{"compound": "rock-salt Zn0.67Mg0.33O with 2.08% Ti substitution and 2.08% compensating cation vacancies (both per cation site)", "system": "fully relaxed Zn30Mg16TiO48 supercell, one special quasi-random structure", "method": "HSE06 on r2SCAN+rVV10 geometries", "remark": "the same calculation in r2SCAN+rVV10 missed its lab check", "relative energy (wurtzite phase = 0) [meV per formula unit]": 79.5}
{"compound": "O vacancy near the interface of SiO2 on polar Al0.25Ga0.75N surfaces", "system": "1.0 Å into the amorphous SiO2 from interface 1, the metal face, (0001), of Al0.25Ga0.75N against SiO2, total charge 0, reaction: the O vacancy + H2 → 2 H on its cations", "method": "RPBE", "remark": "one path at one site in one model; the reactants have a lower arrangement; not checked against measurements", "activation energy of the forward reaction [eV]": 0.42, "ΔE = E_final − E_initial [eV]": -0.82}
{"compound": "layer of O adatoms on the Mo/N-terminated β-Mo2N(001) surface", "system": "cell cross-section 1.08 nm^2", "method": "optB88-vdW//rev-vdW-DF2", "remark": "not checked against measurements; the surface itself rearranges; at best metastable in rev-vdW-DF2; the program warned about an electronic state; may be far too high, as forms that rebuild the surface were set aside", "average formation energy per adsorbate at a coverage of 17.6 nm⁻², relative to gas-phase O2 [eV]": -2.72}
{"compound": "RuOCp adsorbed on Ru(10-15)", "method": "optB88-vdW//rev-vdW-DF2", "remark": "the same calculation in rev-vdW-DF2 missed its lab check", "reaction energy to form it from solid ruthenium and gaseous CH4, H2O and H2 [eV]": 3.40}
{"compound": "amorphous Ga2O3 with an O vacancy", "system": "180-atom supercell, sample 8", "method": "HISS + transition-state theory with r2SCAN prefactors", "remark": "a learned potential made the glass; not checked against measurements; the highest saddle's energy is only estimated", "activation energy of the defect's diffusivity at charge +2, 100 to 400 °C [eV]": 1.58, "log D0 (base 10, D0 in cm²/s) from the Arrhenius relation D = D0 exp(-Ea/kT), q = +2, 100 to 400 °C": -1.7}
{"compound": "TiCr2", "space_group": "Fd-3m", "system": "averaged over orientations, single crystal with fully diffuse surfaces", "method": "RPBE + a Boltzmann size-effect model", "remark": "not checked against measurements; its bulk resistivity comes from a calculation that missed its lab check", "resistivity at 295 K for a film thickness of 5 nm [micro-ohm cm]": 29.3, "resistivity at 295 K for a film thickness of 10 nm [micro-ohm cm]": 22.8, "resistivity at 295 K for a film thickness of 20 nm [micro-ohm cm]": 19.4, "resistivity at 295 K for a film thickness of 50 nm [micro-ohm cm]": 17.3}
{"compound": "the gas-phase ligand exchange Si(OCH3)4 + SiH2Cl2 → SiCl(OCH3)3 + SiH2ClOCH3", "method": "ωB97X-D3(BJ)", "length of the reacting Si–O bond in the first reactant [Å]": 1.63, "Si-O Mayer BO (reacting bond, reactant 1)": 1.21, "q(Si) (Hirshfeld, reactant 1) [e]": 0.55, "Si–Cl interatomic distance for the bond undergoing reaction in the second reactant [Å]": 2.04, "Mayer bond order of the reacting Si-Cl bond in the second reactant": 1.18, "Si Hirshfeld charge (reactant 2) [e]": 0.35}
{"compound": "a free-standing (001) film of 10 cation layers cut from rutile (P42/mnm) TiO2", "system": "2×2 cell, with 2 H2O taken up on each face per 84 Å² cell", "method": "one-shot HSE06 on r2SCAN+rVV10 orbitals and geometries", "remark": "not checked against measurements; sensitive to the arrangement of H", "shift in bulk-based ionization potential from the bare-slab value (averaged over both surfaces) [eV]": 1.10}